Simulation summary

formula; system; functional; remark; result
non-crystalline In–Ga–Zn oxide with [In]:[Ga]:[Zn] = 5:1:6; O atom (neighbours Ga at 1.95 Å (which has 4 O), Zn at 1.98 Å (4 O), In at 2.14 Å (5 O), In at 2.27 Å (6 O)), undefected host, quenched structure no. 6, broadening width 1 eV, energies corrected to reproduce the experimental peak in ZnO; LAK with a full core hole on r2SCAN geometries; "not checked against measurements; a learned potential made the glass"; "σ_peak (O K-edge absorption, 1st of 3 peaks) 1.04 Mb; peak absorption cross section at the oxygen K edge (2nd peak out of 3) 0.83 Mb; O K-edge XANES peak cross-section (peak 3 of 3) 0.34 Mb"
non-crystalline In–Ga–Zn oxide with [In]:[Ga]:[Zn] = 3:1:2; "O atom (neighbours In at 2.08 Å (which has 5 O), In at 2.11 Å (4 O), In at 2.15 Å (5 O); 2.4 Å from the defect) at an O vacancy (charge 0; the missing O was bonded to 4 In; nearest metals In at 1.7 Å, In at 2.1 Å, In at 2.2 Å, In at 2.4 Å and Ga at 3.4 Å), 1 eV broadening, energies calibrated against the measured ZnO peak"; LAK with a full core hole on r2SCAN geometries; "not checked against measurements; a learned potential made the glass; includes a lasting rearrangement of the glass"; "σ_peak (O K-edge absorption, 1st of 4 peaks) 0.68 Mb; peak absorption cross section at the oxygen K edge (2nd peak out of 4) 0.71 Mb; O K-edge XANES peak cross-section (peak 3 of 4) 0.70 Mb; maximum cross-section of the 4th of 4 peaks in the O K-edge absorption spectrum 0.41 Mb"
non-crystalline In–Ga–Zn oxide with [In]:[Ga]:[Zn] = 2:3:1; "O atom (neighbours Ga at 1.83 Å (which has 4 O), Ga at 1.94 Å (5 O), Zn at 2.25 Å (5 O), In at 2.38 Å (6 O); 2.39 Å from the defect) at an O vacancy (charge +2; the missing O was bonded to 2 Ga and 1 Zn; nearest metals Zn at 1.6 Å, Ga at 2.4 Å, Ga at 2.7 Å, Zn at 3.5 Å and Ga at 3.5 Å), 1 eV broadening, energies calibrated against the measured ZnO peak"; r2SCAN with a full core hole; "not checked against measurements; a learned potential made the glass"; "σ_peak (O K-edge absorption, 1st of 3 peaks) 1.12 Mb; peak absorption cross section at the oxygen K edge (2nd peak out of 3) 0.85 Mb; O K-edge XANES peak cross-section (peak 3 of 3) 0.40 Mb"
amorphous In-Ga-Zn oxide (In:Ga:Zn = 4:1:1); O atom (neighbours Zn at 1.95 Å (which has 4 O), Zn at 1.99 Å (4 O), In at 2.07 Å (5 O), In at 2.20 Å (6 O)), defect-free, quenched sample 6, 1 eV broadening, energy scale calibrated to ZnO's measured peak; r2SCAN with a full core hole; "not checked against measurements; a learned potential made the glass"; "σ_peak (O K-edge absorption, 1st of 2 peaks) 1.26 Mb; peak absorption cross section at the oxygen K edge (2nd peak out of 2) 0.73 Mb"
non-crystalline In–Ga–Zn oxide with [In]:[Ga]:[Zn] = 10:1:1; "O atom (neighbours Ga at 1.84 Å (which has 4 O), In at 2.02 Å (6 O), In at 2.10 Å (6 O); 2.98 Å from the defect) at an O vacancy (charge 0; the missing O was bonded to 2 Ga and 1 Zn; nearest metals Ga at 1.5 Å, Ga at 1.7 Å, Zn at 2.1 Å, Ga at 3.2 Å and In at 3.5 Å), 1 eV broadening, energies calibrated against the measured ZnO peak"; r2SCAN with a full core hole; "not checked against measurements; a learned potential made the glass; it may ionize in a larger cell"; "σ_peak (O K-edge absorption, 1st of 2 peaks) 1.00 Mb; peak absorption cross section at the oxygen K edge (2nd peak out of 2) 0.90 Mb"
a-InZnO (In:Zn = 2:1); "O atom (of a hydroxyl; neighbours Zn at 1.91 Å (which has 4 O), In at 2.30 Å (6 O); H at 0.976 Å; 0.98 Å from the defect) at interstitial H (charge +1; as a hydroxyl; nearest metals Zn at 2.4 Å, In at 2.6 Å, In at 2.8 Å, In at 2.9 Å and In at 3.0 Å), 1 eV broadening, energies calibrated against the measured ZnO peak"; r2SCAN with half a core hole; "not checked against measurements; a learned potential made the glass; the structure isn't a minimum in HSE06"; "σ_peak (O K-edge absorption, 1st of 3 peaks) 0.94 Mb; peak absorption cross section at the oxygen K edge (2nd peak out of 3) 1.07 Mb; O K-edge XANES peak cross-section (peak 3 of 3) 1.09 Mb"
a-GaZnO (Ga:Zn = 1:1); O atom (neighbours Ga at 1.83 Å (which has 4 O), Ga at 1.83 Å (4 O), Zn at 1.99 Å (4 O)), undefected host, quenched structure no. 4, broadening width 1 eV, energies corrected to reproduce the experimental peak in ZnO; r2SCAN with a full core hole; "not checked against measurements; a learned potential made the glass"; "σ_peak (O K-edge absorption, 1st of 3 peaks) 1.05 Mb; peak absorption cross section at the oxygen K edge (2nd peak out of 3) 0.86 Mb; O K-edge XANES peak cross-section (peak 3 of 3) 0.44 Mb"
a-InGaO (In:Ga = 1:1); mean spectrum of 64 random O atoms, no defects present, broadening width 1 eV, energy scale anchored to the peak measured in ZnO; r2SCAN with a full core hole; "not checked against measurements; a learned potential made the glass"; "σ_peak (O K-edge absorption, 1st of 2 peaks) 0.91 Mb; peak absorption cross section at the oxygen K edge (2nd peak out of 2) 0.79 Mb"
amorphous In-Ga oxide (In:Ga = 1:5); "O atom (neighbours Ga at 1.80 Å (which has 4 O), Ga at 1.82 Å (3 O); 2.64 Å from the defect) at an O vacancy (charge 0; the missing O was bonded to 1 In and 2 Ga; nearest metals Ga at 1.3 Å, Ga at 1.8 Å, In at 2.4 Å, Ga at 3.3 Å and Ga at 3.6 Å), 1 eV broadening, energy scale calibrated to ZnO's measured peak"; r2SCAN with half a core hole; "not checked against measurements; a learned potential made the glass"; "σ_peak (O K-edge absorption, 1st of 5 peaks) 0.77 Mb; peak absorption cross section at the oxygen K edge (2nd peak out of 5) 0.81 Mb; O K-edge XANES peak cross-section (peak 3 of 5) 0.90 Mb; maximum cross-section of the 4th of 5 peaks in the O K-edge absorption spectrum 0.79 Mb; maximum cross-section of the 5th of 5 peaks in the O K-edge absorption spectrum 0.61 Mb"
non-crystalline In–Ga–Zn oxide with [In]:[Ga]:[Zn] = 2:1:1; "O atom (neighbours In at 2.07 Å (which has 5 O), In at 2.23 Å (6 O), In at 2.27 Å (6 O), In at 2.39 Å (5 O); 2.26 Å from the defect) at an O vacancy (charge +2; the missing O was bonded to 3 In and 1 Ga; nearest metals In at 2.2 Å, In at 2.3 Å, Ga at 2.4 Å, In at 2.5 Å and In at 3.3 Å), 1 eV broadening, energies calibrated against the measured ZnO peak"; r2SCAN with half a core hole; "not checked against measurements; a learned potential made the glass"; "σ_peak (O K-edge absorption, 1st of 2 peaks) 1.36 Mb; peak absorption cross section at the oxygen K edge (2nd peak out of 2) 0.79 Mb"
non-crystalline In–Ga–Zn oxide with [In]:[Ga]:[Zn] = 2:1:3; "O atom (of a hydroxyl; neighbours Zn at 2.03 Å (which has 4 O), In at 2.16 Å (5 O), In at 2.41 Å (6 O); H at 1.019 Å; 1.02 Å from the defect) at interstitial H (charge +1; as a hydroxyl; nearest metals Zn at 2.4 Å, Zn at 2.4 Å, In at 2.7 Å, In at 2.8 Å and In at 2.8 Å), 1 eV broadening, energies calibrated against the measured ZnO peak"; r2SCAN with a full core hole; "not checked against measurements; a learned potential made the glass"; "σ_peak (O K-edge absorption, 1st of 2 peaks) 0.83 Mb; peak absorption cross section at the oxygen K edge (2nd peak out of 2) 1.54 Mb"
non-crystalline In–Ga–Zn oxide with [In]:[Ga]:[Zn] = 2:1:2; "O atom (neighbours Ga at 1.88 Å (which has 4 O), In at 2.06 Å (4 O), In at 2.23 Å (6 O); 1.68 Å from the defect) at an O vacancy (charge +2; the missing O was bonded to 1 In, 1 Ga and 1 Zn; nearest metals Ga at 1.9 Å, Zn at 2.0 Å, In at 2.6 Å, Ga at 3.3 Å and Ga at 3.3 Å), 1 eV broadening, energies calibrated against the measured ZnO peak"; r2SCAN with a full core hole; "not checked against measurements; a learned potential made the glass; includes a lasting rearrangement of the glass"; "σ_peak (O K-edge absorption, 1st of 3 peaks) 1.04 Mb; peak absorption cross section at the oxygen K edge (2nd peak out of 3) 0.73 Mb; O K-edge XANES peak cross-section (peak 3 of 3) 0.62 Mb"
amorphous In-Ga-Zn oxide (In:Ga:Zn = 1:4:1); O atom (neighbours Ga at 1.86 Å (which has 4 O), Ga at 1.88 Å (4 O), Ga at 1.89 Å (5 O)), defect-free, quenched sample 4, 1 eV broadening, energy scale calibrated to ZnO's measured peak; r2SCAN with half a core hole; "not checked against measurements; a learned potential made the glass"; O K-edge peak absorption cross section (single peak) 1.27 Mb
a-InGaO (In:Ga = 2:1); O atom (neighbours Ga at 1.91 Å (which has 4 O), Ga at 1.92 Å (4 O), In at 2.24 Å (6 O), In at 2.26 Å (6 O)), undefected host, quenched structure no. 1, broadening width 1 eV, energies corrected to reproduce the experimental peak in ZnO; r2SCAN with half a core hole; "not checked against measurements; a learned potential made the glass"; "σ_peak (O K-edge absorption, 1st of 3 peaks) 1.19 Mb; peak absorption cross section at the oxygen K edge (2nd peak out of 3) 1.12 Mb; O K-edge XANES peak cross-section (peak 3 of 3) 0.47 Mb"
amorphous In-Zn oxide (In:Zn = 1:1); "O atom (neighbours Zn at 1.85 Å (which has 3 O), Zn at 2.01 Å (4 O), Zn at 2.07 Å (4 O), In at 2.09 Å (5 O); 3.67 Å from the defect) at an O vacancy (charge +2; the missing O was bonded to 1 In and 2 Zn; nearest metals Zn at 2.0 Å, In at 2.1 Å, Zn at 2.4 Å, Zn at 3.4 Å and Zn at 3.4 Å), 1 eV broadening, energy scale calibrated to ZnO's measured peak"; r2SCAN with a full core hole; "not checked against measurements; a learned potential made the glass; includes a lasting rearrangement of the glass"; "σ_peak (O K-edge absorption, 1st of 4 peaks) 0.88 Mb; peak absorption cross section at the oxygen K edge (2nd peak out of 4) 0.89 Mb; O K-edge XANES peak cross-section (peak 3 of 4) 0.49 Mb; maximum cross-section of the 4th of 4 peaks in the O K-edge absorption spectrum 0.50 Mb"
amorphous Ga-Zn oxide (Ga:Zn = 1:5); O atom (neighbours Ga at 1.83 Å (which has 4 O), Zn at 1.92 Å (4 O), Zn at 2.01 Å (4 O)), defect-free, quenched sample 5, 1 eV broadening, energy scale calibrated to ZnO's measured peak; r2SCAN with half a core hole; "not checked against measurements; a learned potential made the glass"; "σ_peak (O K-edge absorption, 1st of 2 peaks) 1.48 Mb; peak absorption cross section at the oxygen K edge (2nd peak out of 2) 0.60 Mb"